Task: estimate the r2SCAN+rVV10 result for MoSTe (space group R3m).
Answer: theoretical electronic band gap 0.60 eV

Q: What does SCAN give for Sn2C3Si3 (space group Cm)?
A: The theoretical electronic band gap is 0.00 eV.

Q: What does DFT-LDA give for NaMg4LaP4 (space group P2/m)?
A: The theoretical electronic band gap is 0.92 eV.

Q: What does B3LYP give for CdZnSeTe (space group Pmm2) (-2.4% biaxial strain in the (100) plane, other dimensions held)?
A: The theoretical electronic band gap is 1.87 eV.

Task: estimate the SCAN result for RuCo$_{2}$Cu (space group Imm2).
Answer: theoretical electronic band gap 0.00 eV

Task: estimate the PBE+D3(BJ) result for ScIn2P2Sb (space group P-6m2).
Answer: theoretical electronic band gap 0.00 eV

Q: What does GGA-PBE give for CoPd2Ni (space group P2/m)?
A: The theoretical electronic band gap is 0.00 eV.

Task: estimate the PBEsol+SOC result for GaAl$_{2}$As$_{2}$Sb (space group P3m1) (using the GaAl$_{2}$P$_{2}$Sb cell parameters) (remark: doubtful: the gap is so narrow that the bands may be crossed or inverted).
Answer: theoretical electronic band gap 0.07 eV

Task: estimate the WC result for GeBi$_{3}$SbS$_{7}$ (space group P3m1) ((0001) biaxial strain, ε = -2%).
Answer: theoretical electronic band gap 0.52 eV

Q: What does GW (G₀W₀@LDA) give for zincblende cadmium selenide (space group F$\bar{4}$3m) (+3% strain applied along the [001] axis)?
A: The theoretical electronic band gap is 0.95 eV.
Measurements on unstrained CdSe (sphalerite, F-43m) find a band gap of 1.7 eV (300 K, direct).

Q: What does PBE+U give for CuZnO$_{2}$ (space group P$\bar{6}$m2)?
A: The theoretical electronic band gap is 0.00 eV.

Task: estimate the r2SCAN meta-GGA result for PtPdSi2 (space group Pmc21).
Answer: theoretical electronic band gap 0.00 eV